DFT results

a-HfO2 (6.7 OH/nm²), trimethylgallium adsorbed on a full inhibitor layer of aniline (bound by aniline + OH* → C6H6N* + H2O; 4.2 per nm²), surface cell area 1.19 nm², p = 10 Pa | transition-state theory on HSE06-D3(BJ)//r2SCAN+rVV10 (remark: not checked against measurements; one patch of a glass that a learned potential made; with estimated vibrations) | log10(equilibrium coverage) of the molecularly adsorbed species at 250 °C, as a fraction of sites and with reactions neglected -7.2